First-principles data

r2SCAN+SOC run on ordered Ba0.75Sr0.25S in Cmmm finished: valence spin splitting = 0.00 meV, valence spin splitting coefficient α = 0.00 eV Å, conduction spin splitting = 0.00 meV, conduction spin splitting coefficient α = 0.00 eV Å
r²SCAN run on Zn2PtTi2 in I4/mmm finished: states at the Fermi level per eV per atom of its element (Ti 3d) = 0.72, states at the Fermi level per eV per atom of its element (Pt 5d) = 0.22, states at the Fermi level per eV per atom of its element (Zn 3d) = 0.010
r2SCAN shifted to the HSE06 gap run on IrPm6O12 in R-3 finished: refractive index at long wavelengths = 2.23, electronic permittivity = 4.95, refractive index at 589 nm = 2.52, birefringence at long wavelengths = 0.046, birefringence at 589 nm = 0.045, onset of direct absorption at 1 per μm = 2.23 eV
r²SCAN run on InZn6Ca2 in P-3m1 finished: nearest neighbours (Zn–Zn) = 2.55 Å, nearest neighbours (Zn–In) = 2.81 Å, nearest neighbours (Ca–Zn) = 3.15 Å
r2SCAN+rVV10 run on Bi5Zn2Ca5 in C2/m finished: interband ε2 (0.5 eV) = 21, interband ε2 (0.75 eV) = 16, interband ε2 (1 eV) = 15, interband ε2 (1.25 eV) = 15, interband ε2 (1.5 eV) = 14, interband ε2 (2 eV) = 19
r2SCAN+rVV10 run on C10H10AgF6N4PS in P2_12_12 finished: hole mass (along b) = 7.8 m_e, hole mass (along a) = 12 m_e, hole mass (along c) = 45 m_e
r2SCAN+rVV10 run on C16H22N2 in P-1 finished: electrons per atom (filled shells, C 2p) = 2.9, band centre from the valence band top (filled shells, C 2p) = -5.20 eV, electrons per atom (filled shells, H 1s) = 0.7, band centre from the valence band top (filled shells, H 1s) = -5.89 eV, electrons per atom (filled shells, N 2p) = 3.9, band centre from the valence band top (filled shells, N 2p) = -5.51 eV
r²SCAN run on LiRhPtGa in F-43m finished: nearest neighbours (Li–Pt) = 2.57 Å, nearest neighbours (Li–Rh) = 2.57 Å, nearest neighbours (Rh–Ga) = 2.57 Å